Calculated properties

We ran DFT-r2SCAN on Pd_Zr in a-ZrB2 (averaged over sites) (remark: not checked against measurements; a learned potential made the glass; some hops differ from the host atom's; sites were chosen for an easy hop of the host's atom) and found that its binding energy to a neighboring Zr vacancy (positive = attractive) is 0.26 eV.

When V substituting for Zr in amorphous Zr41Si11N48 (averaged over sites) is calculated with RPBE on r²SCAN geometries (remark: not checked against measurements; a learned potential made the glass; sites were chosen for an easy hop of the host's atom), the binding energy to a neighboring Zr vacancy (positive = attractive) is -0.01 eV, the vacancy-mediated migration barrier into an adjacent Zr vacancy is 1.46 eV and the ΔQ relative to Zr self-diffusion (ΔEm − Eb, vacancy mechanism, Eb > 0 for attraction) is -0.37 eV.

When Hf_Zr in a-Zr41Si11N48 (averaged over sites) is calculated with PBEsol on r²SCAN geometries (remark: not checked against measurements; a learned potential made the glass; sites were chosen for an easy hop of the host's atom), the binding energy to a neighboring Zr vacancy (positive = attractive) is 0.00 eV, the vacancy-mediated migration barrier into an adjacent Zr vacancy is 2.20 eV and the ΔQ relative to Zr self-diffusion (ΔEm − Eb, vacancy mechanism, Eb > 0 for attraction) is 0.17 eV.

We ran PBEsol on r²SCAN geometries on Pt_Zr in a-Ru50Zr50 (averaged over sites) (remark: not checked against measurements; a learned potential made the glass; only 1 site gave a value; sites were chosen for an easy hop of the host's atom) and found that its binding energy to a neighboring Zr vacancy (positive = attractive) is 0.05 eV.